DFT results

r2SCAN predicts that an O atom (of a hydroxyl; neighbours Zn at 2.01 Å (which has 4 O), Zn at 2.01 Å (5 O), Zn at 2.04 Å (4 O); H at 0.971 Å; 0.97 Å from the defect) at interstitial H (charge +1; as a hydroxyl; nearest metals Zn at 2.2 Å, Zn at 2.3 Å, Zn at 2.5 Å, Zn at 2.7 Å and Zn at 2.7 Å) in amorphous In-Zn oxide (In:Zn = 1:3) (remark: such values missed their lab check; a learned potential made the glass) has a ¹⁷O NMR quadrupolar coupling parameter C_Q of -5.91 MHz and a quadrupolar asymmetry parameter η_Q of 0.43.
LAK on r²SCAN geometries gives an O atom (bonded to 2 In and 2 Ga; 3.00 Å from the defect) at an O vacancy (charge 0; the missing O was bonded to 3 In and 1 Ga; nearest metals In at 1.5 Å, Ga at 1.8 Å, In at 2.3 Å, In at 2.4 Å and Zn at 3.0 Å) in amorphous oxide with a metal composition of In:Ga:Zn = 3:1:2 (remark: such values missed their lab check; a learned potential made the glass; it may ionize in a larger cell) a ¹⁷O NMR quadrupolar coupling parameter C_Q of -2.71 MHz.
HSE06 on r²SCAN geometries predicts that an O atom (bonded to 2 In and 1 Zn; 3.96 Å from the defect) at an O vacancy holding two H (charge 0; as two H on metals; the missing O was bonded to 3 In; nearest metals In at 1.8 Å, In at 2.3 Å, In at 2.4 Å, In at 3.1 Å and In at 3.3 Å) in In-Zn-O in the amorphous phase (In:Zn at. ratio 5:1) (remark: such values missed their lab check; a learned potential made the glass) has a ¹⁷O NMR quadrupolar coupling parameter C_Q of -3.59 MHz.
r2SCAN gives an O atom (bonded to 4 In at 2.09 to 2.29 Å) (the lower in coupling of 2 such) in amorphous oxide with a metal composition of In:Ga:Zn = 5:1:3 (defect-free, quenched sample 6) (remark: such values missed their lab check; a learned potential made the glass) a ¹⁷O NMR quadrupolar coupling parameter C_Q of 1.56 MHz and a quadrupolar asymmetry parameter η_Q of 0.43.
r2SCAN gives an O atom (bonded to 4 In at 2.14 to 2.32 Å) in amorphous oxide with a metal composition of In:Ga:Zn = 10:1:1 (defect-free, quenched sample 6) (remark: such values missed their lab check; a learned potential made the glass) a ¹⁷O NMR quadrupolar coupling parameter C_Q of -2.73 MHz and a quadrupolar asymmetry parameter η_Q of 0.70.
LAK on r²SCAN geometries gives an O atom (of a hydroxyl; neighbours Zn at 2.04 Å (which has 4 O), Zn at 2.12 Å (5 O), Zn at 2.34 Å (4 O); H at 0.995 Å; 1.0 Å from the defect) at interstitial H (charge -1; as a hydroxyl; nearest metals Zn at 2.3 Å, Zn at 2.4 Å, Zn at 2.5 Å, Ga at 2.5 Å and Zn at 2.7 Å) in Ga-Zn-O in the amorphous phase (Ga:Zn at. ratio 1:5) (remark: such values missed their lab check; a learned potential made the glass; metals trap two of the electrons, and in HSE06 such forms are almost never as stable as charge +1; includes a lasting rearrangement of the glass; the sign means little, as η is near 1) a ¹⁷O NMR quadrupolar coupling parameter C_Q of -3.87 MHz and a quadrupolar asymmetry parameter η_Q of 0.73.
LAK on r²SCAN geometries gives an O atom (neighbours Ga at 1.87 Å (which has 4 O), Ga at 1.92 Å (3 O), Zn at 2.02 Å (4 O), In at 2.31 Å (6 O); 3.04 Å from the defect) at interstitial H (charge -1; as H on metal; nearest metals Ga at 1.5 Å, Zn at 2.3 Å, Ga at 3.1 Å, Ga at 3.2 Å and Ga at 3.2 Å) in amorphous oxide with a metal composition of In:Ga:Zn = 1:2:1 (remark: such values missed their lab check; a learned potential made the glass; usually not the lowest form at this charge) a ¹⁷O NMR quadrupolar coupling parameter C_Q of 2.23 MHz and a quadrupolar asymmetry parameter η_Q of 0.08.
r2SCAN gives an O atom (bonded to 1 In, 1 Ga and 2 Zn; 2.80 Å from the defect) at an O vacancy holding one H (charge -1; as H on metal; the missing O was bonded to 1 Ga and 2 Zn; nearest metals Ga at 1.6 Å, Zn at 1.7 Å, Zn at 2.3 Å, Zn at 3.1 Å and Zn at 3.2 Å) in amorphous oxide with a metal composition of In:Ga:Zn = 1:1:4 (remark: such values missed their lab check; a learned potential made the glass; metals trap two of the electrons, and in HSE06 such forms are almost never as stable as charge +1; the sign means little, as η is near 1) a ¹⁷O NMR quadrupolar coupling parameter C_Q of -2.69 MHz and a quadrupolar asymmetry parameter η_Q of 0.96.